Computed values

Calculations on a Si dangling bond (backed by two N and one O) with an added NH2 near the Si4O5N2/Si(001) interface (4.1 angstroms inside the Si4O5N2 (amorphous) from interface 1) with r2SCAN meta-GGA (remark: one site in one model; the site was built around H, so may be tight; a lower structure may be missing; the passivant also bonds to other atoms; not checked against measurements) yield an E_bind (>0 = bound) relative to free NH2•, charge 0 before and after of 2.78 eV, a binding energy (positive if bound) relative to a free NH2 radical, Fermi level at the VBM of Si of 2.78 eV, an Eb relative to an isolated NH2 radical (positive if bound), EF at midgap of Si of 2.78 eV and an energy released on binding a free NH2 radical, Fermi level at the conduction band minimum of Si of 2.78 eV.